DFT results

## In-Ga-O in the amorphous phase (In:Ga at. ratio 1:2), O atom (neighbours Ga at 1.82 Å (which has 4 O), In at 2.21 Å (7 O), In at 2.22 Å (5 O); 2.97 Å from the defect) at an O vacancy (charge 0; the missing O was bonded to 1 In and 2 Ga; nearest metals In at 1.7 Å, Ga at 1.8 Å, Ga at 2.8 Å, Ga at 3.1 Å and In at 3.3 Å)
LAK on r²SCAN geometries results
remark: such values missed their lab check; a learned potential made the glass; includes a lasting rearrangement of the glass
¹⁷O C_Q: 2.69 MHz
electric-field-gradient (EFG) asymmetry η: 0.44

## zinc-blende GaAs (F-43m), Cu on Ga's site, net spin 1 μB at charge -1 and 0 μB at charge -2
HSE results
remark: such energies were too low in their lab check
E<sub>em</sub> for electron capture at q = -1 (vertical, if radiative): 0.73 eV
vertical optical ionization energy, electron to the conduction band, initial charge state -2: 0.92 eV
vertical optical emission energy, defect to valence band, charge -2 before capture: 0.43 eV
vertical photoionization energy for hole emission from charge state -1: 0.62 eV

## H<sub>3</sub>O⁺-mediated hydrolysis of the Si–O bond of SiH<sub>3</sub>-OH in water, 3 additional explicit H₂O, etchant at 1 mol L⁻¹, associative reaction path
ωB97M-V/SMD//B3LYP-D4 results
remark: this method missed its lab check; probably too high, as the hydronium must stay beside the bond
electronic energy of the entrance-channel complex relative to the separated-reactant asymptote: -24.4 kJ mol⁻¹
relative electronic energy of TS1 (Si–O formation and H transfer, separated reactants set to zero): 2.4 kJ mol⁻¹
electronic energy of the intermediate (IM, adduct) relative to the separated-reactant asymptote: -11.6 kJ mol⁻¹
ΔE(TS2, Si–O cleavage + H transfer) vs. separated reactants: -2.2 kJ mol⁻¹
electronic energy of the exit-channel complex relative to the separated-reactant asymptote: -24.8 kJ mol⁻¹

## pristine (111) facet of Al, ordered monolayer of the phosphonic acid C4H11O3P (R-PO(OH)2 → RPO3* + H2, R = butyl), molecular coverage 4.15 nm⁻², 2 per periodic cell
BEEF-vdW on rev-vdW-DF2 geometries results
remark: this kind of calculation missed its lab check; such changes were mostly too negative; a thicker slab binds a little more weakly
coating-induced work function change: -1.02 eV

## In-Ga-O in the amorphous phase (In:Ga at. ratio 1:5), O atom (bonded to 2 In and 1 Ga at 1.82 to 2.19 Å), sample 5, generated by quenching, no defect introduced
LAK on r²SCAN geometries results
remark: such values missed their lab check; a learned potential made the glass
¹⁷O C_Q: 4.48 MHz

## monoclinic HfO2 (P21/c), W on Hf's site next to a vacancy of O, charge 0, spin 1, on the O site with 4 Hf at a mean 2.20 Å, about C1 symmetry, nucleus: O with 1 W at 2.16 Å and 3 Hf at 2.17 to 2.20 Å, 2.16 Å from the atom with the most spin
HSE results
smallest-magnitude principal value of the ¹⁷O hyperfine tensor: 0.87 MHz
intermediate-magnitude principal value of the ¹⁷O hyperfine tensor: -2.00 MHz
¹⁷O HFC principal value A<sub>ii</sub> (greatest in magnitude): 6.85 MHz
core spin-polarisation contribution to A<sub>iso</sub>(¹⁷O): 0.95 MHz

## gas-phase insertion TaH3Cp2 + SiCl2 → TaH2(SiHCl2)Cp2
ωB97X-D3(BJ) results
molar activation entropy from infinitely separated reactants along the singlet reaction path at 1 bar and 298 K: -176.2 J/(mol K)
ZPVE term in the enthalpy barrier for the singlet channel with respect to infinitely separated reactants: 6.5 kJ mol⁻¹

## 4H-SiC (#186), antisite carbon on the silicon sublattice neighboring vanadium replacing silicon, 4H polytype, charge -1, spin 1, on the quasi-cubic site of Si and the quasi-cubic site of Si, about C1 symmetry, nucleus: Si with 4 C at 1.88 to 1.92 Å, 3.03 Å from the atom with the most spin
DD-PBE0 on HSE06 geometries results
spin density integrated over the atom's Voronoi cell: 0.011 electrons

## cristobalite-like GeSe2 (I-42d), interstitial Ti
r²SCAN+rVV10 with HSE06 band edges results
remark: a lower state may be missing; a charge may not be stable
ZPL energy for electron capture by the +2 charge state: 1.21 eV
Franck-Condon shift d<sub>FC</sub> for capture of an electron by a center of charge +2: 0.15 eV
avg. phonon energy (e⁻ capture at q = +2): 20 meV
lower bound on the HR factor for electron capture at charge +2: 7.4
classical electron capture barrier ΔE<sub>b</sub> (initial charge +2): 1.87 eV
full width at half maximum of the emission band at 300 K for electron capture at charge +2: 0.21 eV

## F-43m BAs with [Se_As] = 1.1×10²¹ cm⁻³ (3.12% of As sites), ordered neutral dopants, r2SCAN lattice parameters of the pristine host, site symmetry -43m
r²SCAN results
remark: not checked against measurements
mean bond distance between the selenium atom and its first neighbours: 2.126 Å
off-centre displacement of selenium: 0.00 Å
mean radius R<sub>1</sub> of the replaced atom's first coordination shell in the dopant-free host: 2.072 Å

## copper (110) (clean starting surface, added chlorine coverage 5.6 nm⁻²), recoil ejection of Cl from the surface, momentum imparted along the outward normal to the topmost atom, Cl, held to the surface by 2 Cl-Cu bonds, 0.72 nm² surface cell at 0 K
r²SCAN molecular dynamics results
remark: this method missed its lab check on differences between elements' cohesive energies; from the kinematics of one elastic head-on hit from behind, so not a sputtering threshold
minimum He projectile energy E<sub>min</sub> for the threshold recoil: 10.7 eV
minimum Ne projectile energy E<sub>min</sub> for the threshold recoil: 4.23 eV
minimum Ar projectile energy E<sub>min</sub> for the threshold recoil: 3.93 eV
minimum Kr projectile energy E<sub>min</sub> for the threshold recoil: 4.68 eV
minimum Xe projectile energy E<sub>min</sub> for the threshold recoil: 5.84 eV
electron beam energy at the knock-on threshold: 59.7 keV

## isolated Mg adatom on W(100)
r²SCAN+rVV10 results
remark: the slab's magnetism may be an artefact
shortest distance to an W atom at the transition state of the lowest-barrier hop: 2.81 Å
Δz from the clean surface's topmost atom, at the saddle point of the hop with the lowest activation energy: 2.14 Å
atoms-in-molecules (AIM) charge at the saddle point of the minimum-barrier hop: 0.97 e
adatom local spin magnetic moment, magnitude, by Hirshfeld analysis at the saddle of the minimum-barrier hop: 0.01 Bohr magnetons